triclinic C16H18Br2N2NiO2S4 (P-1, triclinic) by r2SCAN+rVV10 -> mean Bader charge (Br) -0.05 e
monoclinic Ag2Ga3 (C2/c, monoclinic) by r2SCAN -> mean Bader charge (Ag) -0.25 e, mean Bader charge (Ga) 0.17 e
tetragonal Sr2CrPt4Ga3 (P-4m2, tetragonal) by r2SCAN -> mean Bader charge (Sr) 1.41 e, mean Bader charge (Cr) 0.81 e, mean Bader charge (Pt) -1.23 e, mean Bader charge (Ga) 0.43 e
tetragonal YAg2 (I4/mmm, tetragonal) by r2SCAN -> mean Bader charge (Y) 1.67 e, mean Bader charge (Ag) -0.83 e